Computed values

Σ13 (111) twist grain boundary in fcc Ir by PBEsol (remark: the same calculation in r2SCAN missed its lab check) -> specific grain boundary energy 0.961 J m-2